Task: estimate the r2SCAN result for triclinic SrC2O4·H2O (P-1, triclinic).
Answer: elastic stiffness C45 6.7 GPa, elastic stiffness C46 0.9 GPa and elastic stiffness C56 4.5 GPa

Q: What does r²SCAN+U give for CaNiP4O12 (C2/c)?
A: The elastic stiffness C11 is 93.1 GPa, the elastic stiffness C12 is 32.4 GPa, the elastic stiffness C13 is 29.0 GPa, the elastic stiffness C22 is 130 GPa, the elastic stiffness C23 is 54.7 GPa and the elastic stiffness C33 is 71.9 GPa.

Q: What does r2SCAN give for cubic dititanium carbide?
A: The elastic stiffness C11 is 202 GPa, the elastic stiffness C12 is 121 GPa and the elastic stiffness C44 is 125 GPa.

Task: estimate the r²SCAN+rVV10 result for CsBiSiS4 (P21/c).
Answer: elastic stiffness C46 -1.6 GPa

Task: estimate the r2SCAN result for Pd6Sn2Sb (P-62m).
Answer: elastic stiffness C11 212 GPa, elastic stiffness C12 139 GPa, elastic stiffness C13 125 GPa, elastic stiffness C33 130 GPa and elastic stiffness C44 52.6 GPa

Task: estimate the r2SCAN result for orthorhombic Sr2AgO3 (Immm, orthorhombic).
Answer: elastic stiffness C44 75.0 GPa, elastic stiffness C55 32.7 GPa and elastic stiffness C66 27.9 GPa

Task: estimate the r²SCAN+U result for ZnFe2(AsO4)2(OH)2 (P21/c).
Answer: elastic stiffness C44 59.0 GPa, elastic stiffness C55 64.0 GPa, elastic stiffness C66 37.7 GPa, elastic stiffness C15 0.6 GPa, elastic stiffness C25 4.4 GPa and elastic stiffness C35 -6.3 GPa

Task: estimate the r²SCAN+rVV10 result for triclinic C28H12F4N4O2S2 (P-1, triclinic).
Answer: elastic stiffness C44 7.9 GPa, elastic stiffness C55 8.0 GPa, elastic stiffness C66 4.8 GPa, elastic stiffness C14 1.5 GPa, elastic stiffness C15 -2.4 GPa and elastic stiffness C16 0.9 GPa

Task: estimate the r2SCAN result for ZrTiZn6 (P-6m2).
Answer: elastic stiffness C11 148 GPa, elastic stiffness C12 109 GPa, elastic stiffness C13 73.6 GPa, elastic stiffness C33 204 GPa and elastic stiffness C44 48.7 GPa

Q: What does r²SCAN+rVV10 give for C11H8FeN4O7 (P-1)?
A: The elastic stiffness C11 is 17.7 GPa, the elastic stiffness C12 is 16.4 GPa, the elastic stiffness C13 is 17.4 GPa, the elastic stiffness C22 is 75.3 GPa, the elastic stiffness C23 is 26.5 GPa and the elastic stiffness C33 is 45.4 GPa.

Q: What does r2SCAN give for monoclinic trinickel tetraselenide?
A: The elastic stiffness C46 is -6.1 GPa.

Q: What does r2SCAN give for tetragonal Y5CuAg4 (P4/mmm, tetragonal)?
A: The elastic stiffness C11 is 109 GPa, the elastic stiffness C12 is 53.8 GPa, the elastic stiffness C13 is 54.6 GPa, the elastic stiffness C33 is 109 GPa, the elastic stiffness C44 is 34.5 GPa and the elastic stiffness C66 is 34.4 GPa.

Q: What does r2SCAN give for α-Na2PtO3?
A: The elastic stiffness C46 is -18.3 GPa.

Task: estimate the r2SCAN result for ZnSeO3 (Pnma).
Answer: elastic stiffness C44 54.7 GPa, elastic stiffness C55 46.9 GPa and elastic stiffness C66 45.5 GPa

Q: What does r²SCAN+U give for MgNiW2O8 (P1)?
A: The elastic stiffness C44 is 66.4 GPa, the elastic stiffness C55 is 66.1 GPa, the elastic stiffness C66 is 72.2 GPa, the elastic stiffness C14 is -4.1 GPa, the elastic stiffness C15 is -25.7 GPa and the elastic stiffness C16 is 9.2 GPa.

Q: What does r2SCAN give for rhombohedral Ag6GeF12 (R-3, rhombohedral)?
A: The elastic stiffness C15 is -1.3 GPa.

Task: estimate the r²SCAN+U result for TiNbO4 (C2/m).
Answer: elastic stiffness C11 238 GPa, elastic stiffness C12 132 GPa, elastic stiffness C13 101 GPa, elastic stiffness C22 326 GPa, elastic stiffness C23 89.4 GPa and elastic stiffness C33 293 GPa

Q: What does r²SCAN+rVV10 give for monoclinic AsP (C2/m, monoclinic)?
A: The elastic stiffness C11 is 28.6 GPa, the elastic stiffness C12 is 16.9 GPa, the elastic stiffness C13 is 29.4 GPa, the elastic stiffness C22 is 148 GPa, the elastic stiffness C23 is 20.4 GPa and the elastic stiffness C33 is 88.4 GPa.

Q: What does r2SCAN give for triclinic Ga2O(PO4) (P-1, triclinic)?
A: The elastic stiffness C24 is 22.9 GPa, the elastic stiffness C25 is 2.4 GPa, the elastic stiffness C26 is 49.6 GPa, the elastic stiffness C34 is 34.9 GPa, the elastic stiffness C35 is 15.8 GPa and the elastic stiffness C36 is 22.4 GPa.

Task: estimate the r2SCAN result for Mg2SnGeN4 (Pmn21).
Answer: elastic stiffness C44 77.6 GPa, elastic stiffness C55 68.3 GPa and elastic stiffness C66 63.9 GPa

Task: estimate the r2SCAN result for tetragonal Sr2Y2Si2O (I4/mmm, tetragonal).
Answer: elastic stiffness C11 140 GPa, elastic stiffness C12 42.5 GPa, elastic stiffness C13 24.9 GPa, elastic stiffness C33 96.5 GPa, elastic stiffness C44 35.4 GPa and elastic stiffness C66 62.4 GPa

Q: What does r²SCAN+rVV10 give for orthorhombic BaSrMgAs2 (Cmc21, orthorhombic)?
A: The elastic stiffness C44 is 20.6 GPa, the elastic stiffness C55 is 32.5 GPa and the elastic stiffness C66 is 26.3 GPa.

Q: What does r2SCAN give for tetragonal Ni2Sc3B2N3 (I4/mmm, tetragonal)?
A: The elastic stiffness C11 is 331 GPa, the elastic stiffness C12 is 160 GPa, the elastic stiffness C13 is 120 GPa, the elastic stiffness C33 is 487 GPa, the elastic stiffness C44 is 116 GPa and the elastic stiffness C66 is 161 GPa.

Task: estimate the r2SCAN result for monoclinic Pd2RuF8 (C2/m, monoclinic).
Answer: elastic stiffness C44 14.9 GPa, elastic stiffness C55 6.1 GPa, elastic stiffness C66 11.0 GPa, elastic stiffness C15 -17.2 GPa, elastic stiffness C25 -1.2 GPa and elastic stiffness C35 -10.9 GPa